Calculated properties

PET-OMat-S (machine-learned potential) run on C1 O8 Si2 Sn1 [P3m1, No. 156] finished: volume = 17.7 Å³ per atom
HSE06@PBE run on Cd3 Mg3 S5 Se1 [P3m1, No. 156], shear strain of +4.5% between the [1-100] and [11-20] directions finished: calculated smallest direct gap = 2.443 eV